ScTa$_{3}$ (space group P6$_{3}$/mmc, no. 194); DFT (r2SCAN); DOS near E$_{F}$ (about ±0.2 eV) 0.975 states/eV per atom
Cu$_{3}$Rh$_{2}$Pt (space group P3m1, no. 156); vdW-DF-C09; DOS near E$_{F}$ (about ±0.2 eV) 1.193 states/eV per atom
Ta$_{3}$TiC$_{2}$ (space group Pm, no. 6); rev-vdW-DF2; DOS near E$_{F}$ (about ±0.2 eV) 0.652 states/eV per atom
TiMoSi2C4 (space group P3m1), at 4 GPa; optB88-vdW; DOS near E$_{F}$ (about ±0.2 eV) 0.264 states/eV per atom
W$_{2}$CoCu (space group Pmm2, no. 25), in the W$_{2}$CoPt lattice; AM05; DOS near E$_{F}$ (about ±0.2 eV) 0.834 states/eV per atom; average electron speed at the Fermi level 3.178 10⁵ m/s
Zr$_{6}$PtZn (space group Pm$\bar{3}$, no. 200); hybrid DFT (HSE06); DOS near E$_{F}$ (about ±0.2 eV) 0.815 states/eV per atom
Ti3Fe2Zn (space group P4/mmm), at 7.5 GPa; rMS-RPBEl; DOS near E$_{F}$ (about ±0.2 eV) 0.336 states/eV per atom
LaCuAu$_{2}$ (space group I4/mmm, no. 139); vdW-DF-C09; DOS near E$_{F}$ (about ±0.2 eV) 0.398 states/eV per atom; average electron speed at the Fermi level 6.803 10⁵ m/s